| Compound | Space group | System | Method | Result |
|---|---|---|---|---|
| monoclinic ordered SrZn0.5Cd1.5PbSi | C2, monoclinic | - | r²SCAN+SOC | DOS within ~0.2 eV of EF 0.369 states/eV per atom |
| tetragonal Hf2Zn | I4/mmm, tetragonal | - | OFR2 | DOS within ~0.2 eV of EF 0.698 states/eV per atom; average vF 4.011 10⁵ m/s |
| monoclinic In5Pd2Sr | C2/m, monoclinic | on the lattice of SrCu2In5 | DFT (PBEsol) | DOS within ~0.2 eV of EF 0.314 states/eV per atom |
| monoclinic Hg2LiO2Se2Tl | C2, monoclinic | - | DFT (PBEsol) | DOS within ~0.2 eV of EF 0.072 states/eV per atom |
| rhombohedral Ag2LiMg4 | R-3m, rhombohedral | - | TASK | DOS within ~0.2 eV of EF 0.317 states/eV per atom |
| orthorhombic VWZr | Imma, orthorhombic | - | DFT (PBEsol) | DOS within ~0.2 eV of EF 1.155 states/eV per atom; direction-averaged Drude plasma frequency 4.049 eV; ⟨ρλ⟩ (orientational average) 10.13 10⁻¹⁶ Ω m² |
| trigonal LuMgNi2P2 | P-3m1, trigonal | - | DFT-LDA | DOS within ~0.2 eV of EF 0.423 states/eV per atom |
| TiAuZn4 | P6/mmm | - | r²SCAN+SOC | DOS within ~0.2 eV of EF 0.483 states/eV per atom |
| monoclinic CSi2 | C2/m, monoclinic | - | r2SCAN meta-GGA | DOS within ~0.2 eV of EF 0.137 states/eV per atom |
| orthorhombic NY3Zn | Pmmm, orthorhombic | on the lattice of MgY3N | HSE12s | DOS within ~0.2 eV of EF 0.547 states/eV per atom |
| hexagonal In3Ru2Ti3 | P-62m, hexagonal | - | WC | DOS within ~0.2 eV of EF 0.767 states/eV per atom |
| monoclinic Ag5Au2 | C2/m, monoclinic | - | r²SCAN+rVV10 | DOS within ~0.2 eV of EF 0.245 states/eV per atom |
| tetragonal Cu2LiY3 | P4/mmm, tetragonal | on the lattice of Y3PdCu2 | r2SCAN meta-GGA | DOS within ~0.2 eV of EF 0.618 states/eV per atom; direction-averaged Drude plasma frequency 4.467 eV; Drude plasma frequency for light polarized in the basal plane 4.773 eV; Drude ħω_p (c-axis component) 3.782 eV; ⟨ρλ⟩ (orientational average) 12.83 10⁻¹⁶ Ω m²; in-plane ρ0 × λ (⊥ c) 11.39 10⁻¹⁶ Ω m² |
| cubic MoRuTiV | F-43m, cubic | on the lattice of TiVMoCo | SG4 | DOS within ~0.2 eV of EF 0.684 states/eV per atom; average vF 4.497 10⁵ m/s; direction-averaged Drude plasma frequency 6.240 eV; ⟨ρλ⟩ (orientational average) 7.307 10⁻¹⁶ Ω m² |
| tetragonal MgSc2Zr | P4/mmm, tetragonal | - | SCAN | DOS within ~0.2 eV of EF 1.047 states/eV per atom; average vF 2.404 10⁵ m/s |
| cubic AuNb3 | Pm-3n, cubic | +3% biaxial strain in the (111) plane, other dimensions held | OFR2 | DOS within ~0.2 eV of EF 1.505 states/eV per atom; E_strained − E_unstrained 37.46 meV per atom; mean biaxial stress (tension positive) 10.97 GPa |
| tetragonal NbZr | P4/nmm, tetragonal | - | r2SCAN meta-GGA | DOS within ~0.2 eV of EF 1.345 states/eV per atom; average vF 3.892 10⁵ m/s; direction-averaged Drude plasma frequency 5.748 eV; Drude plasma frequency for light polarized in the basal plane 6.246 eV; ⟨ρλ⟩ (orientational average) 6.836 10⁻¹⁶ Ω m²; in-plane ρ0 × λ (⊥ c) 5.719 10⁻¹⁶ Ω m² |
| orthorhombic CaLa2Ni2 | Cmmm, orthorhombic | - | r²SCAN+rVV10 | DOS within ~0.2 eV of EF 0.842 states/eV per atom |
| orthorhombic Cu3Mo | Pmmn, orthorhombic | - | DFT (PBEsol) | DOS within ~0.2 eV of EF 0.859 states/eV per atom |
| cubic InNa2Pb | F-43m, cubic | on the lattice of Na2CdPb | DFT-LDA | DOS within ~0.2 eV of EF 0.545 states/eV per atom; average vF 7.149 10⁵ m/s |
| trigonal OSc6 | P-31m, trigonal | at 1 GPa | optB88-vdW | DOS within ~0.2 eV of EF 1.481 states/eV per atom |
| tetragonal AgCuHf4 | P4/mmm, tetragonal | - | vdW-DF-cx | DOS within ~0.2 eV of EF 0.523 states/eV per atom |
| rhombohedral Al4Ni | R-3m, rhombohedral | - | DFT (PBEsol) | DOS within ~0.2 eV of EF 0.418 states/eV per atom; direction-averaged Drude plasma frequency 7.761 eV; Drude plasma frequency for light polarized in the basal plane 7.471 eV; Drude ħω_p (c-axis component) 8.310 eV; ⟨ρλ⟩ (orientational average) 8.329 10⁻¹⁶ Ω m²; in-plane ρ0 × λ (⊥ c) 8.955 10⁻¹⁶ Ω m² |
| Rh3Cu2In | P4/mmm | on the lattice of Rh3Zn2In | HSE12s | DOS within ~0.2 eV of EF 0.416 states/eV per atom; near-EF spin polarization -62.23 %; largest atomic spin magnetic moment 1.379 Bohr magnetons |